## Hf2FePdSb2 (I-42d), 121Sb Mössbauer spectrum
DFT-r2SCAN results
isomer shift against InSb (Sb): 2.82 mm/s
quadrupole coupling (Sb): 2.00 mm/s
field gradient Vzz (Sb): -4.55 ×10²¹ V/m²
field gradient's asymmetry (Sb): 0.86

## Mg14ZnSb (#38), 121Sb Mössbauer spectroscopy
DFT-r2SCAN results
isomer shift against InSb (Sb): -1.07 mm/s
quadrupole coupling (Sb): -1.39 mm/s
field gradient Vzz (Sb): 3.16 ×10²¹ V/m²
field gradient's asymmetry (Sb): 0.49